{"compound": "ZnCuIr2(110) slab", "space_group": "P4mm, tetragonal", "system": "5.7 Å film", "method": "BEEF-vdW", "density of states within about 0.2 eV of the Fermi level [states/eV per atom]": 0.960}
{"compound": "InScY2N4", "space_group": "R3m, rhombohedral", "system": "In-site Al (AlIn), 1 in 4", "method": "r2SCAN", "substitution energy [eV]": -1.7}
{"compound": "CoNbTe2", "space_group": "P3m1, trigonal", "system": "isolated sheet, 1 layer", "method": "HSE03", "computed smallest direct gap [eV]": 0.777}
{"compound": "InCuAg2Se4(100) slab", "space_group": "I-42m, tetragonal", "system": "10.7 Å film", "method": "r2SCAN", "mean distance to the nearest neighbour [Å]": 2.440, "distance between the film's outermost nuclei [Å]": 9.895, "shortest distance between two atoms [Å]": 2.366}
{"compound": "Cu3Pt3Ti2", "space_group": "R32, rhombohedral", "system": "Pt-site Pd (PdPt), 1 in 12", "method": "HSE06", "remark": "doubtful: it includes the strain energy of another functional's geometry", "substitution energy [eV]": 0.5}
{"compound": "GaNi2AgF8(100) slab", "space_group": "Cmmm, orthorhombic", "system": "10.0 Å film", "method": "r²SCAN+rVV10", "remark": "doubtful: it includes the strain energy of another functional's geometry", "surface energy [J/m2]": 0.8}
{"compound": "W3TaS7Se", "space_group": "Pm, monoclinic", "system": "neutral Se-on-W antisite (SeW) (next to 5 S and 1 Se), 24-atom cell", "method": "r²SCAN+D3(BJ)", "mean outward shift of the defect site's first shell of neighbours [Å]": 0.089, "largest shift of a host atom [Å]": 0.155}
{"compound": "ZrNb3Ru", "space_group": "R3m", "method": "r2SCAN", "energy of formation [eV/atom]": -0.1}
{"compound": "Sr3NiAg", "space_group": "P-1", "method": "vdW-DF2", "density of states within about 0.4 eV of the Fermi level [states/eV per atom]": 0.864}
{"compound": "Pb5MgSe3S3", "space_group": "P4/mmm", "method": "LDA", "computed band gap [eV]": 0.3}
{"compound": "FeLuO3 orthoferrite(100) slab", "system": "5.5 Å film", "method": "HSE12s", "remark": "doubtful: the result may have an error that comes from the set-up or the analysis", "largest spin moment on one atom [μB]": 4.127}
{"compound": "ordered Si0.5Sn0.5(100) slab", "space_group": "C2, monoclinic", "system": "13.2 Å film, hydrogen-capped", "method": "HSE06", "computed smallest direct gap [eV]": 1.617}